* wurtzite GaN (space group P63mc), In on Ga's site next to a vacancy of Ga, charge -1, spin 1, about Cs symmetry, nucleus: Ga with 4 N at 1.92 to 1.96 Å, 1.92 Å from the atom with the most spin, mean of 2 alike: HSE CQ(⁶⁹Ga) 13.2 MHz, EFG asymmetry parameter η 0.25, Voronoi spin population of the atom -0.005 electrons, s contribution to the site's PAW-sphere spin magnetisation -0.006 electrons, l = 1 component of the spin population in the atom's PAW sphere -0.011 electrons, d-orbital spin population in the atom's PAW sphere 0.009 electrons